Computed values

formula & space group & case & theory & remark & defect formation energy [eV] \\
\hline
monoclinic Zn2SeTe & Cm & neutral O interstitial, referenced to the elemental phases, 32 atoms per supercell, biaxial ε_∥ = -1.5% in (11-20) & DFT (PBEsol) & - & -0.23 \\
trigonal Sn3TiS4Se4 & P3m1 & neutral Se vacancy defect (site 3 of 4), 36-atom supercell, elemental reference states & r2SCAN+rVV10 & doubtful: it includes the strain energy of another functional's geometry & 1.56 \\
IrO2 & P42/mnm & neutral Ir vacancy, 24-atom cell, O-rich & r2SCAN meta-GGA & - & 0.96 \\
rhombohedral SnPbSSe & R3m & neutral antisite S on the Se sublattice, 28-atom supercell, elemental reference states & DFT (PBEsol) & - & 0.00 \\